At the r²SCAN+rVV10 level, trigonal Ni₂MnBa₂ (P3̄m1, #164) shows a magnetization M of 0.00 μB per atom.
At the r²SCANh level, Li12Hf5TiN12 (P1) shows a volume of 9.7 Å³/atom.
At the HSE06 level, AlVO(PO4) (C2/c) shows a volume of 10.4 Å³/atom.
At the r2SCAN level, rhombohedral CuNi₂Co₂ (R3m, #160) (remark: the magnetic order is undecided) shows a maximum on-site magnetic moment of 1.99 μ_B, a μ0M of 1.09 T, a magnitude of the spin polarization at the Fermi level of 69 % and an energy gain of the FM state over the most stable alternative spin configuration of 0.4 meV per magnetic atom.
According to r²SCAN+rVV10, monoclinic C₆O₁₁S (Pc, #7) has a ΔHf of -1.23 eV per atom.
At the r²SCAN+rVV10 level, monoclinic Cu₁₀Li₁₂Te₁₁ (C2, #5) shows a bulk elastic modulus of 55 GPa.
At the r²SCAN+rVV10, against HSE06's band edges level, Li replacing Mg in trigonal MgCaAsI (P3̄m1, #164) shows an acceptor CTL w.r.t. VBM of 0.38 eV, an ionization energy of the deepest defect level, measured from the nearer band edge of 0.38 eV, an acceptor-related emission peak energy of 1.76 eV and a classical energy barrier to non-radiative capture at the defect of 1.99 eV.
According to derived from HSE06, and from the study of self-trapping (r²SCAN, with the carrier's self-interaction removed), with any spin-orbit correction, KAlOS (Cmce) has a calculated bandgap with any SOC correction, minus the depth of the hole polaron level of 3.31 eV.